Task: estimate the HISS result for a bromine-on-oxygen substitution (BrO) in monoclinic HfO2 (space group P2_1/c, No. 14) (on the O site with 3 Hf neighbours at a mean 2.08 Å, net spin 1 μB at charge 0 and 0 μB at charge -1) (remark: the host also self-traps holes; such values missed their lab check).
Answer: vertical PL energy, valence band hole captured by the defect at q = -1 5.55 eV